DFT results

Compound  Space group  System  Theory  Shortest distance between the two Cr atoms [Å]
Ta4CrCo7  P2/m  far pair  DFT-PBEsol  4.695